DFT results

At the r2SCAN meta-GGA level, vacancy-mediated migration of Pd in TiAlN2 (I41/amd, tetragonal) (ordered-alloy cell, substitutional defect at N as a complex with a N monovacancy) (remark: not checked against measurements) shows a solute–vacancy binding energy (positive = attractive) of 1.13 eV.
According to optB86b-vdW on r²SCAN geometries, vacancy-mediated migration of Cr in ScAl (Pm-3m, cubic) (substitutional on the Sc site, paired with V_Sc) (remark: not checked against measurements) has a solute–vacancy binding energy (positive = attractive) of 0.09 eV.
At the r2SCAN meta-GGA level, vacancy-mediated migration of Si in AuAl2 (Fm-3m, cubic) (substitutional on the Al site, paired with V_Al) (remark: not checked against measurements) shows a solute–vacancy binding energy (positive = attractive) of 0.20 eV.
According to optB86b-vdW on r²SCAN geometries, Ca migration by the vacancy mechanism in RuTi (Pm-3m) (starting from Ca on Ru's site and a vacancy of Ru, whose lowest pair has Ca moved to Ti's site) (remark: not checked against measurements; a structure wasn't relaxed in its final electronic state; may not be converged with the cell's size; the host rearranges differently round the pair and the lone vacancy) has a solute–vacancy binding energy (positive = attractive) of 0.30 eV.
According to r2SCAN meta-GGA, vacancy-mediated migration of Au in Nb2N (P-31m, trigonal) (substitutional on the Nb site, paired with V_Nb) (remark: not checked against measurements) has a solute–vacancy binding energy (positive = attractive) of 0.59 eV.